Calculated properties

Calculations on an extra O atom in amorphous WSi2 (in one cell, at the most stable site, with nearby atoms Si 1.68, Si 1.71, W 2.29 Å away) with DFT (r2SCAN) (remark: a learned potential made the glass) yield a vibrational frequency of O in the fixed host (lowest of three modes) of 256 cm⁻¹, a vibrational frequency of O in the fixed host (middle of three modes) of 417 cm⁻¹ and a vibrational frequency of O in the fixed host (highest of three modes) of 768 cm⁻¹.
With DFT (r2SCAN), we obtain for an extra O atom in amorphous W64B20N16 (in one cell, at the highest saddle of the easiest endless path, with nearby atoms W 1.97, W 2.02, W 2.05, W 2.36 Å away) (remark: a learned potential made the glass; no mode is imaginary here, as the unstable one also moves the host) a vibrational frequency of O in the fixed host (lowest of three modes) of 119 cm⁻¹, a vibrational frequency of O in the fixed host (middle of three modes) of 516 cm⁻¹ and a vibrational frequency of O in the fixed host (highest of three modes) of 687 cm⁻¹.
Calculations on subsurface O interstitial in tetragonal MoSi2(110), Mo/Si-terminated (O coverage 9.3 atoms/nm² (5 per cell), most weakly bound atom at its most stable subsurface site within 2.15 Å of the surface, the rest staying adsorbed) with rev-vdW-DF2 (remark: metastable, as a structure with a displaced host atom lies lower) yield a vibrational frequency of O in the fixed host (lowest of three modes) of 260 cm⁻¹, a vibrational frequency of O in the fixed host (middle of three modes) of 326 cm⁻¹ and a vibrational frequency of O in the fixed host (highest of three modes) of 720 cm⁻¹.
Calculations on the transition state for oxygen diffusion into stepped rhodium(211) (the weakest-bound atom of a 9.9 O atoms/nm² adlayer (7 per cell), others kept on the surface, between its most stable site within 2.15 Å below the surface and that 2.15–4.3 Å deep) with rev-vdW-DF2 (remark: a whole plane shifted sideways, so it may depend on the slab's size) yield a vibrational frequency of O in the fixed host (lower of two modes across the path) of 606 cm⁻¹ and a vibrational frequency of O in the fixed host (higher of two modes across the path) of 635 cm⁻¹.